Calculated properties

Calculations on F interstitial at the Ga-core Lomer dislocation in GaAs (gallium(III) arsenide) (F-43m) (Burgers vector 1/2⟨110⟩, line along ⟨110⟩, glide plane (001), core structure: 5/7 ring, one defect per 16.0 Å of line) with r²SCAN (remark: this method missed its lab check in Si; includes the potential of a charged line, which depends on the cell; the crystal between the cell's cores is strongly sheared) yield a binding energy to the dislocation (positive = attractive) at a Fermi level 0.24 eV above the VBM of 2.22 eV and a binding energy to the dislocation (positive = attractive) at a Fermi level 0.37 eV above the VBM of 1.96 eV.

Calculations on the P vacancy sitting at the P core of the perfect 60° dislocation in InP (indium(III) phosphide) (F-43m) (Burgers vector 1/2⟨110⟩, line along ⟨110⟩, glide plane (111), core structure: glide set, with a 5/7 ring and a single period, one defect per 16.7 Å of line) with r²SCAN (remark: this method missed its lab check in Si; includes the potential of a charged line, which depends on the cell) yield a binding energy to the dislocation (positive = attractive) at a Fermi level 0.53 eV above the VBM of 2.11 eV and a binding energy to the dislocation (positive = attractive) at a Fermi level 0.89 eV above the VBM of 2.01 eV.

With r²SCAN, we obtain for N_i at the Si-terminated core of the 90° Shockley partial of a basal-plane dislocation in SiC (silicon carbide) (P6_3mc) (4H polytype, Burgers vector 1/3⟨1-100⟩, line along ⟨11-20⟩, glide plane (0001), core structure: glide set, with the double-period reconstruction, one defect per 12.3 Å of line) (remark: this method missed its lab check in Si) a binding energy to the dislocation (positive = attractive) at a Fermi level 0.48 eV above the VBM of 3.93 eV and a binding energy to the dislocation (positive = attractive) at a Fermi level 2.4 eV above the VBM of 2.99 eV.

With HSE06 on r2SCAN geometries, we obtain for Se on Ge's site at the perfect screw dislocation in Ge (Fd-3m) (Burgers vector 1/2⟨110⟩, line along ⟨110⟩, core structure: glide set, reconstructed with a double period, one defect per 16.1 Å of line) (remark: the same calculation in r2SCAN missed its lab check in Si; the clean core has a lower form, which was corrected for; an electronic state is unsure) a dislocation binding energy (positive = attractive), EF at 48% of the gap above the VBM, charge 0 at the core and +1 in the bulk of 1.37 eV and a dislocation binding energy of the defect with charge 0, positive if attractive of 1.63 eV.

Calculations on the Au vacancy at the 1/2⟨110⟩ 60° dislocation in Au (Fm-3m) (Burgers vector 1/2⟨110⟩, line along ⟨110⟩, glide plane (111), one defect per 8.7 Å of line) with RPBE on PBEsol geometries (remark: the same calculation in r2SCAN missed its lab check in other metals) yield a segregation energy to the dislocation, sign chosen so that positive means attraction of 0.03 eV.

With r²SCAN, we obtain for the Zn vacancy at the threading screw (c-type) dislocation in ZnO (zinc(II) oxide) (P6_3mc) (pure screw, b = [0001] along its own line, minimum-energy core found, single defect in a cell 10.4 Å long along the line) (remark: this method missed its lab check in Si) a binding energy to the dislocation (positive = attractive) at a Fermi level 0.1 eV above the VBM of 3.55 eV and a binding energy to the dislocation (positive = attractive) at a Fermi level 1.17 eV above the VBM of 1.91 eV.

Calculations on Ni on an interstitial site at the Shockley partial with a 90° angle between Burgers vector and dislocation line in Si (silicon) (Fd-3m) (Burgers vector 1/6⟨112⟩, line along ⟨110⟩, glide plane (111), core structure: glide set, with the single-period reconstruction, one defect per 15.4 Å of line) with r²SCAN (remark: this method missed its lab check; the clean core has a lower form, which was corrected for) yield a binding energy to the dislocation (positive = attractive) at a Fermi level 0.08 eV above the VBM of 0.66 eV and a binding energy to the dislocation (positive = attractive) at a Fermi level 0.59 eV above the VBM of 0.66 eV.

Calculations on Zn on Ga's site at the threading edge (a-type) dislocation in GaN (P63mc) (Burgers vector 1/3⟨11-20⟩, line along [0001], glide plane (1-100), core structure: 5/7 ring, one defect per 10.4 Å of line) with HSE06 on r2SCAN geometries (remark: the same calculation in r2SCAN missed its lab check in Si) yield a binding energy to the dislocation (positive = attractive) at a Fermi level 1.6 eV above the VBM of 1.42 eV and a binding energy to the dislocation (positive = attractive) at a Fermi level 2.8 eV above the VBM of 0.56 eV.

Calculations on interstitial Ni at the perfect screw dislocation in GaP (gallium(III) phosphide) (F-43m) (Burgers vector 1/2⟨110⟩, line along ⟨110⟩, core structure: glide set, reconstructed with a double period, one defect per 15.4 Å of line) with HSE06 on r2SCAN geometries (remark: the same calculation in r2SCAN missed its lab check in Si) yield a dislocation binding energy of the defect with charge 0, positive if attractive of 1.22 eV.

Calculations on Be_Al substitutional defect in the Al core of a 60° full dislocation in AlAs (aluminum arsenide) (F-43m) (Burgers vector 1/2⟨110⟩, line along ⟨110⟩, glide plane (111), core structure: glide set, with a 5/7 ring and a single period, one defect per 16.1 Å of line) with dielectric-dependent r2SCAN hybrid on r2SCAN geometries (remark: the same calculation in r2SCAN missed its lab check in Si; includes the potential of a charged line, which depends on the cell) yield a dislocation binding energy of the defect with charge -1, positive if attractive of 0.51 eV.

With dielectric-dependent r2SCAN hybrid on r2SCAN geometries, we obtain for Cl on Te's site at the Te core of the 30° Shockley partial in ZnTe (F-43m) (Burgers vector 1/6⟨112⟩, line along ⟨110⟩, glide plane (111), lowest core structure found, one defect per 17.3 Å of line) (remark: the same calculation in r2SCAN missed its lab check in Si; includes the potential of a charged line, which depends on the cell) a dislocation binding energy of the defect with charge +1, positive if attractive of 1.38 eV.

Calculations on substitutional Si on the C site at the interstitial-type Frank partial dislocation in C (carbon) (Fd-3m) (Burgers vector 1/3⟨111⟩, line along ⟨110⟩, fault plane (111), core structure: 5/7 ring, with every atom fourfold, one defect per 10.1 Å of line) with HSE06 on r2SCAN geometries (remark: the same calculation in r2SCAN missed its lab check in Si) yield a binding energy to the dislocation (positive = attractive) at a Fermi level 0.15 eV above the VBM of 3.41 eV and a binding energy to the dislocation (positive = attractive) at a Fermi level 4.24 eV above the VBM of 3.41 eV.